triclinic MgPd3P in P-1, triclinic
functional: hybrid DFT (HSE06)
DOS near EF (about ±0.4 eV): 0.309 states/eV per atom

orthorhombic AlInCu in Ima2, orthorhombic
functional: WC
DOS near EF (about ±0.4 eV): 0.352 states/eV per atom

InAlAs2 in Amm2, neutral Al-on-As antisite (next to 1 Al, 1 As and 2 In), 48-atom cell
functional: TASK
DOS near EF (about ±0.4 eV): 0.232 states/eV per atom

triclinic Zr3Ta4C7 in P1, triclinic, neutral interstitial carbon, 42-atom cell
functional: DFT (LDA)
DOS near EF (about ±0.4 eV): 0.283 states/eV per atom

α-MoB2, nitrogen replacing boron, 2.78% N
functional: vdW-DF3-opt2
DOS near EF (about ±0.4 eV): 0.431 states/eV per atom

LaIrPdAs2 in P4/nmm
functional: r2SCAN+rVV10+SOC
DOS near EF (about ±0.4 eV): 0.423 states/eV per atom

Pt9ZnIn2 in P4/mmm, neutral Pt-on-In antisite, 24-atom cell
functional: hybrid DFT (HSE06)
DOS near EF (about ±0.4 eV): 0.696 states/eV per atom

Nb14WRh in Cmmm, neutral W-on-Nb antisite (site 4 of 6), 32-atom cell
functional: WC
DOS near EF (about ±0.4 eV): 1.055 states/eV per atom

hexagonal Hf2W2C3Si in P63/mmc, hexagonal, niobium replacing tungsten, 25% Nb
functional: vdW-DF-cx
DOS near EF (about ±0.4 eV): 0.343 states/eV per atom

cubic Ti3Sn in Pm-3m, cubic, lutetium replacing tin, 1 in 8
functional: DFT (PBEsol)
DOS near EF (about ±0.4 eV): 1.402 states/eV per atom

TiPdGe in P-62m
functional: hybrid DFT (HSE06)
remark: doubtful: the average over energy may be far from the value at the Fermi level itself, and can even change the other way
DOS near EF (about ±0.4 eV): 0.350 states/eV per atom

SrPd2Bi2 in P-1, neutral Pd interstitial, 30-atom cell
functional: r2SCAN+D3(BJ)
DOS near EF (about ±0.4 eV): 0.431 states/eV per atom

orthorhombic TaNb5Mo6 in Immm, orthorhombic
functional: DFT (PBEsol)
DOS near EF (about ±0.4 eV): 0.685 states/eV per atom
G_Hill: 88.40 GPa
Hill-averaged Young's modulus: 235.7 GPa
Poisson's ratio (Hill): 0.333
vL (polycrystal): 5.838 km s⁻¹
transverse sound velocity vt of the polycrystalline aggregate: 2.920 km s⁻¹

YTi6Sn4 in R-3m
functional: hybrid DFT (HSE06)
DOS near EF (about ±0.4 eV): 0.831 states/eV per atom

Y3AuAl3Si2 in P31m, neutral Si interstitial, 27-atom cell
functional: DFT (PBEsol)
DOS near EF (about ±0.4 eV): 0.424 states/eV per atom

ZrTaC2 in P3m1, neutral Zr vacancy (site 3 of 3), 36-atom cell
functional: HSEsol+SOC
DOS near EF (about ±0.4 eV): 0.198 states/eV per atom

orthorhombic Hf8InGaAl2N4 in Imm2, orthorhombic
functional: DFT (r2SCAN)
DOS near EF (about ±0.4 eV): 0.316 states/eV per atom
mixing energy relative to Hf4GaAlN2 and Hf4InAlN2 in the P-6m2 structure: 7.622 meV/atom

CaNi6As4 in P-6m2, Cu substituting for Ni (11-fold site), 1 in 18
functional: hybrid DFT (HSE06)
DOS near EF (about ±0.4 eV): 0.331 states/eV per atom

monoclinic Pt3NiAl2 in C2/m, monoclinic, iridium replacing platinum (next to 6 Al, 2 Ni and 4 Pt), 1 in 18
functional: SOGGA
DOS near EF (about ±0.4 eV): 0.434 states/eV per atom

tetragonal WFeCo2 in P4/mmm, tetragonal, zinc replacing iron, 1 in 8
functional: HSEsol
DOS near EF (about ±0.4 eV): 0.281 states/eV per atom

hexagonal Sr3Ca2Al5Sn in P-6m2, hexagonal, neutral hydrogen interstitial, 33-atom cell
functional: LAK
DOS near EF (about ±0.4 eV): 0.402 states/eV per atom

orthorhombic TaW3S2Se6 in Pmm2, orthorhombic, chlorine replacing selenium (site 1 of 3), 1 in 12
functional: hybrid DFT (HSE06)
DOS near EF (about ±0.4 eV): 0.179 states/eV per atom

LaNi2In in Pmma, Hg substituting for In, 1 in 8
functional: DFT (PBEsol)
DOS near EF (about ±0.4 eV): 0.671 states/eV per atom

hexagonal Hf2MoN3 in P-6m2, hexagonal, carbon replacing nitrogen (site 3 of 3), 1 in 24
functional: hybrid DFT (HSE06)
DOS near EF (about ±0.4 eV): 0.392 states/eV per atom

tetragonal YRhBi2 in P4/nmm, tetragonal, neutral yttrium-site vacancy, 32-atom cell
functional: HISS
DOS near EF (about ±0.4 eV): 0.490 states/eV per atom

A15 Ta3Sn
functional: SG4
DOS near EF (about ±0.4 eV): 1.010 states/eV per atom

A15 Nb3Al in Pm-3n, cubic
functional: DFT (PBEsol)
DOS near EF (about ±0.4 eV): 1.280 states/eV per atom

tetragonal ZnV2O4, manganese replacing vanadium, 1 in 8
functional: optB86b-vdW
DOS near EF (about ±0.4 eV): 0.590 states/eV per atom
spin polarisation of the electronic states near the Fermi level: 4.77 %
total spin moment per cell: 2.359 μB
max. atomic spin moment ms: 3.647 μB

C54 TiSi2, ruthenium replacing titanium, 1 in 12
functional: r2SCAN+SOC
DOS near EF (about ±0.4 eV): 0.311 states/eV per atom

Cr3GaC2 in P63/mmc, neutral C vacancy, 48-atom cell
functional: DFT (r2SCAN)
DOS near EF (about ±0.4 eV): 0.486 states/eV per atom
spin polarisation of the electronic states near the Fermi level: 42.36 %
total spin moment per cell: 40.83 μB
max. atomic spin moment ms: 2.434 μB

1T-NbSe2
functional: HSEsol
DOS near EF (about ±0.4 eV): 0.461 states/eV per atom

tetragonal MgAgZn2 in I-4m2, tetragonal, neutral zinc antisite on the silver site, 32-atom cell
functional: DFT (PBEsol)
DOS near EF (about ±0.4 eV): 0.291 states/eV per atom